Within LAK on r2SCAN geometries, a Zn atom (bonded to 4 O; 3.57 Å from the defect) at an O vacancy holding one H (charge +1; as H on metal; the missing O was bonded to 2 Ga and 1 Zn; nearest metals Ga at 1.9 Å, Zn at 2.7 Å, Ga at 3.1 Å, Zn at 3.2 Å and Ga at 3.3 Å) in a-InGaZnO4 (low density, 5.24 g/cc) (remark: such values missed their lab check; a learned potential made the glass) is found to have a ⁶⁷Zn C_Q of 23.8 MHz.